Calculated properties

With DFT-r2SCAN, we obtain for CaRhO3 (Cmcm) (remark: may be too low, without LO-TO splitting) a frequency of the highest phonon mode of 625 cm-1.

Calculations on GeSb4Se7 (P-3m1) with r²SCAN+rVV10 (remark: has imaginary modes; may be too low, without LO-TO splitting) yield a frequency of the highest phonon mode of 212 cm-1.

With DFT-r2SCAN, we obtain for Ba2CaF8 (Cm) a frequency of the highest phonon mode of 403 cm-1, a maximum ωLO(Γ) of 396 cm-1, a mean vibrational frequency of 195 cm-1, a TD derived from the average phonon frequency of 374 K, a width of the widest forbidden frequency range between phonon bands of 0 cm-1 and a zero-point vibrational energy of 36.3 meV per atom.

With r²SCAN+rVV10, we obtain for beta-BiKS2 a frequency of the highest phonon mode of 277 cm-1, a maximum ωLO(Γ) of 277 cm-1, a mean vibrational frequency of 145 cm-1, a TD derived from the average phonon frequency of 277 K, a width of the widest forbidden frequency range between phonon bands of 0 cm-1 and a zero-point vibrational energy of 26.9 meV per atom.

With DFT-r2SCAN, we obtain for tetragonal AlCuOSe (No. 129) (remark: has imaginary modes; may be too low, without LO-TO splitting) a frequency of the highest phonon mode of 703 cm-1.

With DFT-r2SCAN, we obtain for rhombohedral Hf4O24P6Sr (No. 148) a frequency of the highest phonon mode of 1242 cm-1, a maximum ωLO(Γ) of 1242 cm-1, a mean vibrational frequency of 484 cm-1, a TD derived from the average phonon frequency of 929 K, a width of the widest forbidden frequency range between phonon bands of 330 cm-1 and a zero-point vibrational energy of 90.0 meV per atom.

Calculations on C15 LaNi2 (No. 227) with DFT-r2SCAN yield a frequency of the highest phonon mode of 214 cm-1, a mean vibrational frequency of 129 cm-1, a TD derived from the average phonon frequency of 248 K, a width of the widest forbidden frequency range between phonon bands of 0 cm-1, a zero-point vibrational energy of 24.0 meV per atom and a constant-volume specific heat (Cv, 298 K) of 0.282 J/(g K).

With DFT-r2SCAN, we obtain for cubic Co2GaTi (No. 225) a frequency of the highest phonon mode of 329 cm-1, a mean vibrational frequency of 218 cm-1, a TD derived from the average phonon frequency of 417 K, a width of the widest forbidden frequency range between phonon bands of 0 cm-1, a zero-point vibrational energy of 40.5 meV per atom and a constant-volume specific heat (Cv, 298 K) of 0.385 J/(g K).